First-principles data

Crystal, Theory, Spin contribution to the Os magnetic moment [μB]
MgZn2-type ScOs2, revPBE, 0.00
hexagonal Laves phase YOs2, revPBE+D3, 0.00